Simulation summary

TiV2C2 [Immm] (ion: C, by: vacancy, directions: 1) was studied in r²SCAN (on a learned potential's structures, which DFT didn't relax again where its forces were small, with any size correction from that potential's own relaxations), where its C vacancy migration barrier along the lowest-energy path equals 3.33 eV.